crystal & system & theory & remark & result \\
\hline
InGaZnO4 in a low-density amorphous state at 5.53 g/cm³ & O atom (bonded to 1 In, 1 Ga and 1 Zn; 2.96 Å from the defect) at interstitial H (charge -1; as H on metal; nearest metals Zn at 1.7 Å, In at 1.9 Å, Ga at 3.1 Å, Ga at 3.4 Å and Zn at 3.4 Å) & HSE06 on r2SCAN geometries & such values missed their lab check; a learned potential made the glass; usually not the lowest form at this charge & ¹⁷O NMR quadrupolar coupling parameter C_Q 5.51 MHz \\
isolated neutral B–Tl atom pair & lowest electronic state found, head-on collision, by centre-of-mass energy & scalar-relativistic CCSD(T) & not checked against measurements; lacks spin-orbit coupling, which matters here & closest-approach distance at 1 eV 1.706 Å; closest-approach distance at 3 eV 1.588 Å; closest-approach distance at 10 eV 1.378 Å; closest-approach distance at 30 eV 1.135 Å; closest-approach distance at 100 eV 0.867 Å \\